Computed values

r2SCAN+rVV10, for the best-conducting or the mean polarisation gives Hg$_3$I (#43) (remark: above a zero of ε1 at 2.93 eV that is too damped to count) a lowest plasmon energy (best-conducting or mean polarization) of 10.63 eV. r2SCAN predicts that NaH (sodium hydride) (#225) has a heat of formation of -0.3 eV/atom. Experiment gives it a formation enthalpy of -56 kJ/mol, or -0.29 eV/atom (298 K, calorimetry). AMSET in r2SCAN with spin-orbit coupling gives ZrGeTe$_3$Se (#11) (temperature: 300, carriers: holes, doping: 18) an AMSET-calculated thermoelectric power at a hole density of 10¹⁸ cm⁻³ and 300 K of 414 μV K⁻¹. r2SCAN+rVV10 predicts that LaCl$_2$ (lanthanum(II) chloride) (#139) has a volume of 25 A^3/atom. r2SCAN predicts that beta-tantalum hemihydride has an intraband plasma energy at the r2SCAN level of 5.96 eV, a line resistivity at 8 nm linewidth and 300 K (square cross-section, r2SCAN) of 21.4 μΩ-cm, a phonon-limited resistivity at 77 K from the Ziman formula (r2SCAN) of 1.96 μΩ-cm, a temperature coefficient of the phonon-limited resistivity at 300 K of 0.36 % per K, an electron transport lifetime τ$_{tr}$ at 300 K (Drude model, r2SCAN) of 11.5 fs and a resistivity ratio of the least conductive to the most conductive direction at the r2SCAN level of 1.14. PBEsol, fully quasi-harmonic predicts that rock-salt scandium monobismuthide (#225) has a PBEsol orientation-averaged coefficient of linear thermal expansion α at 300 K in the full quasiharmonic approximation of 12.6 10⁻⁶/K. r2SCAN predicts that LiBH$_4$ (lithium tetrahydridoborate) (#216) has a volume of 14 A^3/atom. HSE06 gives GaAg$_3$Br$_4$ (#221) a calculated E$_{gap}$ of 0.0 eV.